DFT results

| formula | space group | method | E_mix (ref. MgPt2Ga2 and MgPt2Al2, both Pmmn) [meV atom⁻¹] |
|---|---|---|---|
| Mg2Pt4Al3Ga | Pmm2, orthorhombic | PET-MAD-S 1.6 (machine-learned potential) | -0.211 |